At the r2SCAN meta-GGA level, Cu1 Mn1 P1 (space group P$\bar{6}$2m) shows a maximum local magnetic moment of 3.87 μB, a spontaneous magnetization of 0.00 T, an absolute spin polarisation at the Fermi level of 0.00 % and an energy of the lowest non-ferromagnetic order relative to the ferromagnetic state of -301 meV per magnetic atom. At the r2SCAN+rVV10 level, a Re1 S1 Te1(100) slab (space group F$\bar{4}$3m) shows a γ$_{surf}$ of 0.78 J m-2. According to r2SCAN meta-GGA, Sc29Ta8Ag38Al5 (space group I-42m) (remark: the magnetic order is undecided) has a maximum local magnetic moment of 0.08 μB, a spontaneous magnetization of 0.00 T, an absolute spin polarisation at the Fermi level of 1 % and an energy of the lowest non-ferromagnetic order relative to the ferromagnetic state of 1 meV per magnetic atom. According to HSE06+D3, MgCrC2O6 (space group C2/m) has a magnetic moment per atom of 0.00 μ_B/atom. At the r2SCAN+rVV10 level, Ru3As2 (space group P-1) shows a mass density of 10.09 g/cm3, an E$_{compound}$ − E$_{competing}$ phases of 121 meV per atom, a cohesive energy of 5.40 eV per atom and a density of states at the Fermi energy of 0.43 per eV per atom. At the r2SCAN+U level, Mn4 O5 Zn1 (space group I4/m) shows a shear modulus of elasticity of 68 GPa and an E of 179 GPa. According to r2SCAN+rVV10, Bi1 Zn1 (space group Pbca) (spin-paired calculation) has a formation energy per atom of 0.10 eV per atom. At the r2SCAN+rVV10 level, Bi1 O5 Ru1 (space group P2$_1$) shows an atomic volume of 12.9 Å³ per atom. At the r2SCAN meta-GGA level, B1 Fe1 Ta1 (space group Pnma) shows a shear modulus of elasticity of 187 GPa and an E of 455 GPa. According to r2SCAN+rVV10, CeScCdH7 (space group Immm) has an atomic volume of 10.2 Å³ per atom. At the r2SCAN meta-GGA level, B5 Ba1 O4 (space group Pmn2$_1$) shows a mass density of 4.33 g/cm3, an E$_{compound}$ − E$_{competing}$ phases of 40 meV per atom and a cohesive energy of 6.47 eV per atom. At the r2SCAN meta-GGA level, As2 Ba1 Co1 Zn1 (space group Imma) shows a formation energy per atom of -0.66 eV per atom. According to r2SCAN meta-GGA, Mo6 Ni1 Te8 (space group P$\bar{1}$) has a theoretical E$_g$ of 0.00 eV. According to r2SCAN+U, a manganese sesquioxide(0001) slab (space group R$\bar{3}$) has a γ$_{surf}$ of 0.86 J m-2. According to HSE06 hybrid DFT, Ba1 F8 O2 V2 (space group P$\bar{1}$) has a theoretical minimum direct band gap of 5.61 eV, a mass density of 2.56 g/cm3 and an E$_{compound}$ − E$_{competing}$ phases of 5 meV per atom. According to r2SCAN meta-GGA, Ag2 O5 Zn2 (space group C2) has a formation energy per atom of -0.72 eV per atom. According to r2SCAN+U, Mg4 O5 V1 (space group R$\bar{3}$m) has a mass density of 4.01 g/cm3 and an E$_{compound}$ − E$_{competing}$ phases of 2 meV per atom. According to r2SCAN meta-GGA, Co6 Ni1 Ta1 (space group P4/mmm) has a theoretical E$_g$ of 0.00 eV. At the G0W0 with the Bethe-Salpeter equation (from r2SCAN) level, Ba2 O6 Pd1 Te1 (space group I4/m) (remark: estimated for the indirect exciton, with the direct one at 1.48 eV) shows a theoretical optical energy gap from BSE on top of G0W0 of 1.33 eV. At the r2SCAN meta-GGA level, As2 Cr1 Mn2 O2 Sr2 (space group I4/mmm) shows an atomic volume of 17.6 Å³ per atom. At the r2SCAN meta-GGA level, Al2 O7 Ti2 (space group P1) shows a formation energy per atom of -3.29 eV per atom. According to r2SCAN meta-GGA, In3 O3 Sc1 (space group C2/m) has an atomic volume of 18.8 Å³ per atom. At the r2SCAN meta-GGA level, the (210) surface of Al2O3 (space group P4/m) shows a γ$_{surf}$ of 1.18 J m-2. Measurements on Al2O3 (phase not stated) find a mean surface energy of 0.9 J/m². According to r2SCAN+rVV10, molybdenum triselenide (space group P2$_1$) has a formation energy per atom of -0.55 eV per atom.